Calculated properties

PtMo₂O₈ in Pnnm by HSEsol -> volume per atom 15.9 Å3/atom
Mo2NiPt in Pmma by r²SCAN -> formation energy from the elements -0.14 eV atom⁻¹
TiGe in Pnma by PBEsol -> volume per atom 15.6 Å3/atom
RbSbS₃ in Pbcm by r²SCAN+rVV10 -> volume per atom 30.5 Å3/atom
Cs₂Zr₉Ru₁₂Al₅As₂ in P4̄m2 by r²SCAN -> volume per atom 19.2 Å3/atom
V₂W₂O₁₁ in C2/m by r²SCAN -> net spin moment 0.00 μB/atom
Nb₂Co₂AlSb in P4̄m2 by TASK -> computed min. direct gap minus E_g (TASK mGGA) 0.00 eV
Ba₂MgTeO₆ in P3̄m1 by r²SCAN -> computed VBM–CBM gap 3.49 eV